r²SCAN run on InGaZnO₄ in the amorphous state, Ga atom (bonded to 5 O; 3.41 Å from the defect) at interstitial H (charge -1; as H on metal; nearest metals Zn at 1.6 Å, Zn at 1.8 Å, In at 2.7 Å, In at 2.7 Å and Zn at 3.2 Å) (remark: such values missed their lab check; a learned potential made the glass; usually not the lowest form at this charge; includes a lasting rearrangement of the glass; the sign means little, as η is near 1) finished: ⁷¹Ga QCC (C_Q) = 8.1 MHz, asymmetry parameter of the nuclear quadrupole interaction = 1